{"formula": "Ta-doped Σ13 (510)[001] symmetric tilt grain boundary of bcc Mo", "case": "substituting for Mo, 1.32 solute atoms per nm²", "xc": "r²SCAN", "nearest-neighbor Ta-Mo distance (shortest) [Å]": 2.93, "Bader charge on the tantalum solute [e]": 0.69, "change in grain boundary normal expansion with respect to the clean boundary [Å]": 0.03}